Computed values

Task: estimate the r²SCAN+rVV10 on rev-vdW-DF2 geometries result for an ordered monolayer of the phosphonic acid C12H27O3P (R-PO(OH)2 → RPO3H* + ½ H2, R = dodecyl) on bare Pd(111) substrate (5.09 molecules per nm², 1 per cell) (remark: not checked against measurements; r2SCAN+rVV10's magnetism here may be an artefact).
Answer: SAM formation energy per molecule vs the unfunctionalized surface and gas-phase precursor (negative if exothermic) -2.02 eV and bare-surface work function Φ0 5.34 eV

Task: estimate the DD-RSH-CAM result for Re on Hf's site in HfSiO4 (I41/amd) (remark: spin-orbit coupling matters here, and is left out; less sure for a partly filled d or f shell; a charge may not be stable; the carriers may be the host's own).
Answer: (−2/−3) thermodynamic transition level above the valence band edge 7.94 eV and (−2/−3) thermodynamic transition level below the conduction band edge 0.95 eV

Task: estimate the optB88-vdW//rev-vdW-DF2 result for the decomposition of surface-bound CHCHCCHCO to surface-bound CHCHCCHC and oxygen adatom on Ir(100) (remark: not checked against measurements).
Answer: reaction energy for separately adsorbed reactants and products 0.18 eV

Task: estimate the r²SCAN on r²SCAN+rVV10 geometries result for a C atom (bonded to 3 H and B; C-B 1.61 Å) of intact adsorbed BMe3 on bare (0001) surface of α-Al₂O₃ (coverage 0.73 per nm²).
Answer: ground-state q_Bader(C) -0.56 e, C Bader charge (core-hole state, incl. hole charge) -1.30 e and number of electrons gained by the adsorbate on core-hole formation from Bader analysis, which overestimates the charge transfer 0.13

Q: What does r²SCAN+rVV10 give for the ligand transfer F* + Sn(acac)2 → acac* + SnF(acac), which hands acac to a top Hf atom (originally bonded to 6 F) on HfF4(100) (1.52 nm² cell) (remark: not checked against measurements)?
A: The energy of the most strongly bound state found relative to the separated reactants is -3.17 eV and the ΔE from the most strongly bound state found to the isolated products is 1.80 eV.

Q: What does HSE06 + transition-state theory with r²SCAN prefactors give for interstitial H in amorphous In-Ga-Sn-Zn oxide (In:Ga:Sn:Zn = 2:1:1:2) (remark: a learned potential made the glass; the activation energy is too high, to judge by measurements on In-Ga-Zn oxides)?
A: The standard deviation among samples of the activation energy of the defect diffusivity D, charge +1, 100 to 400 °C is 0.22 eV.

Q: What does DFT-HSE06 give for a Ge dangling bond (backed by three Ge) near the interface of GeO2 on Ge(110) (0.9 Å into the Ge from interface 1) (remark: one site in one model; this method failed its lab check on Si and SiC)?
A: The defect level for the vertical transition from charge 0 to -1, measured from the germanium valence band edge is 0.61 eV, the E_relax after vertical transition (0 → -1) is 0.50 eV, the defect level for the vertical transition from charge -1 to 0, measured from the germanium valence band edge is -0.23 eV, the E_relax after vertical transition (-1 → 0) is 0.34 eV and the configuration coordinate displacement ΔQ for the 0/-1 transition is 5.3 amu^½ Å.

Q: What does r²SCAN ΔSCF on r²SCAN+rVV10 geometries give for a Cl atom (bonded to Ti of the surface) of reacted SiCl4 (split into Cl3Si (on O and Ti) and Cl (on Ti)) on pristine anatase TiO₂(101) (coverage 0.86 per nm²) (remark: not checked against measurements; other products may be lower)?
A: The Cl 2p3/2 core-level shift (CLS) from the line of Cl bound to Si in gas-phase SiCl₄ is -3.56 eV, the ΔBE_initial(Cl 2p3/2) vs. Cl bonded to Si in SiCl₄(g) is -1.53 eV and the final-state component ΔE_final of the Cl 2p3/2 shift from Cl bonded to Si in SiCl₄ gas is -2.03 eV.